| crystal | symmetry | system | functional | remark | result |
|---|---|---|---|---|---|
| gas-phase ligand exchange TiCpCl3 + AlCl3 → TiCl4 + AlCpCl2 | - | - | PW6B95-D3(BJ)//ωB97X-D3(BJ) | not checked against measurements | ΔH of reaction at 298 K 79.1 kJ/mol |
| elementary step CH3OH* → CH3O* + H* on CH2CHCH2-covered Rh(211) with 2.8 preadsorbed CH2CHCH2 per nm² | - | slab area 1.07 × 10⁻¹⁴ cm² per cell | rev-vdW-DF2 | this method missed its lab check on clean surfaces' barriers; any barrier to entering the layer is left out | transition-state energy relative to the gas-phase reactant 0.08 eV |
| thermal ALD of Ti5Si3 on Si/Ti-terminated Ti5Si3(0001) from Ti(N(CH3)2)2Cl2, then SiH3Cl | - | doses: 10 Pa for 2 s then 100 Pa for 10 s, with 5 s purges | a mean-field microkinetic model on RPBE//rev-vdW-DF2 (worse than guessing on published processes) | this model missed its lab check; growth from the precursor alone may be false; the model has no sink for the precursor's carbon, so any that stays limits growth; no growth of Ti5Si3; that may be false, as this functional puts deposition too far uphill | net growth per cycle of silicon at a deposition temperature of 100 °C 0.00 atoms/nm²; net growth per cycle of titanium at a deposition temperature of 100 °C 0.00 atoms/nm² |
| polar orthorhombic (Pca21) Hf0.5Zr0.5O2 with N on 3.12% of the anion sites and compensating vacancies on 1.56% of the O sites | - | (111) film at 0% biaxial strain, one quasi-random Hf16Zr16O61N2 cell, lowest unconstrained path found for polarization reversal in 32 formula units | r²SCAN | not checked against measurements | ferroelectric switching barrier 45.6 meV per formula unit |
| IGZO (InGaZnO4) | P2/m | point defect W_In, Ga and Zn ordered in rows, charge +1, spin 1, on the In site with 6 O at a mean 2.19 Å, about C2h symmetry, nucleus: O with 1 W at 2.02 Å, 1 Zn at 2.04 Å and 2 In at 2.19 to 2.25 Å, 2.02 Å from the atom with the most spin, mean of 4 alike | HSE | sensitive to the k-mesh | Fermi contact hyperfine coupling a_iso of ¹⁷O -0.80 MHz; electron–nuclear dipolar coupling constant T for ¹⁷O (A∥ = A_iso + 2T) -2.71 MHz; ¹⁷O quadrupole coupling constant 0.66 MHz; EFG asymmetry parameter η 0.68; atomic spin population (Voronoi partitioning) 0.048 electrons; local p-channel spin population (PAW-sphere projection) 0.003 electrons |
| Cu(Me-amd) adsorbed on Al-terminated θ-CuAl2(001) precovered with 2.7 CH3CH(CH2)CH3 per nm² | - | 1.46 nm² cell, Me-amd: N,N'-dimethylacetamidinate | r2SCAN+rVV10//rev-vdW-DF2 | the same calculation in rev-vdW-DF2 missed its lab check on clean surfaces; the surface itself rearranges; the search may have missed a lower arrangement of the layer | binding energy to the surface (negative if bound) -5.05 eV |
| α-quartz silica | - | (Ga_Si + Na_i) complex, charge +1, spin 1/2, about C1 symmetry, nucleus: O with 1 Si at 1.60 Å and 1 Ga at 1.78 Å, 2.73 Å from the atom with the most spin | HSE | HSE06, which gave the structure, may spread the hole too far | local p-channel spin population (PAW-sphere projection) 0.074 electrons |
| amorphous Ga-Zn-O with Ga:Zn = 1:1 | - | Zn atom (bonded to 4 O and 1 H; to 5 O without the defect; 1.69 Å from the defect) at interstitial H (charge -1; as H on metal; nearest metals Zn at 1.7 Å, Zn at 1.7 Å, Ga at 3.1 Å, Ga at 3.2 Å and Ga at 3.4 Å) | r²SCAN | not checked against measurements; a learned potential made the glass; usually not the lowest form at this charge; without the cell's charged background, about 0.2 eV higher per unit of positive charge; with the core hole its sign may differ | initial-state Zn 1s core-level binding energy shift relative to the Zn average in the defect-free film -0.26 eV; initial-state Zn 1s core-level shift (CLS) from the same atom's binding energy in the pristine structure -0.29 eV |
| SiHCl3 + SiF4 → SiHCl2F + SiClF3 (gas-phase ligand exchange) | - | - | r2SCAN-D4//ωB97X-D3(BJ) | not checked against measurements | ΔH‡ (298 K, singlet path, vs. separated reactants) 155.0 kJ/mol |
| one Al adatom on the S-terminated face of free-standing Janus MoSSe monolayer (2H phase) | - | - | dielectric-dependent range-separated hybrid r2SCAN | depends on the cell's size; such values missed their lab check | E(1+/0) - E_VBM 1.87 eV; E_CBM - E(1+/0) 0.73 eV; (+1/0) transition level referenced to vacuum -4.47 eV |
| the gas-phase dissociation MoO2(NH2)(iPr-amd)⁻ → MoO2(iPr-amd)⁻ + NH2 | - | iPr-amd: N,N'-diisopropylacetamidinato | ωB97M-V//ωB97X-D3(BJ) | not checked against measurements | energy change on dissociation at 0 K 2.59 eV |
| the aqueous cleavage of the Zr-O bond of Zr(OSiH3)2(OH)-OSiH3 (a cluster model of a silicate of Zr) by HF2⁻ | - | 3 further explicit waters, etchant at 1 mol/L, a path on which the metal first binds the new group | LC-ωPBE-D3(BJ)/SMD//B3LYP-D4 | this method missed its lab check; the change with temperature is unreliable; another path, with a much lower barrier, may be taken instead; the metal has fewer neighbors than in many solids, so may react far more easily than its film; the metal may hold too few waters; ωB97M-V's barriers on metals are below measured ones; forms with a further bridge, which can be much lower, were left out | log10 of the reaction rate per bond in 1/s from the Eyring equation at 80 °C with 1 M etchant 4.2 |